Task: estimate the hybrid DFT (HSE06) result for MgMn₄S₄Te in I4̄m2, tetragonal.
Answer: total magnetic moment per atom 2.00 Bohr magnetons per atom

Q: What does N12-SX give for K2TiN2 in P-3m1 (+2.4% biaxial strain in the (0001) plane)?
A: The mean density of states in a window of roughly ±0.2 eV centred on E_F is 0.262 states/eV per atom.